Computed values

LiLa2TaO6 (space group P21/c); DFT (PBEsol) (remark: doubtful); hole mass (harmonic mean over directions): 1.470 m_e
PbPtO4 (space group I41md); HSE06 hybrid DFT; volume: 12 Å³ per atom
PtPdNiGa (space group Pmmm); DFT (PBEsol) (remark: doubtful: two programs disagree under PBEsol); refractive index at 193 nm: 1.653
In3ScO6 (space group R-3); DFT-LDA; hole mass (harmonic mean over directions): 2.152 m_e
Mn2C (space group Pnnm), under uniaxial strain of +1.6% in the [010] direction, other dimensions fixed; DFT (PBEsol); energy relative to the unstrained cell: 1.777 meV/atom; uniaxial stress, positive in tension: 4.233 GPa
C14H12N2O4 (space group P-1), 6 GPa; PBEsol+D3(BJ) (remark: doubtful); hole mass (harmonic mean over directions): 5.253 m_e
LiLa2RuO6 (space group C2/m), -3.6% biaxial strain in the (001) plane; HLE16; net magnetic moment: 0.3 μB per atom
VMoN2 (space group Pmma); SCAN; density of states within about 0.2 eV of the Fermi level: 0.483 states/eV per atom
BeO2 (space group Pa-3); TM (remark: doubtful); hole mass (harmonic mean over directions): 1.071 m_e
HgPbS2 (space group P-4m2); MACE-MPA-0 (machine-learned potential); volume: 32 Å³ per atom
Sn2SSe3 (space group P3m1); r2SCAN+D3(BJ); density of states within about 0.2 eV of the Fermi level: 0.344 states/eV per atom
InBiSb2S3Te3 (space group Cm), Cm order with 100% unlike pairs; PBE0 (remark: doubtful: it includes the strain energy of another functional's geometry); energy relative to the Pm order: -9.448 meV/atom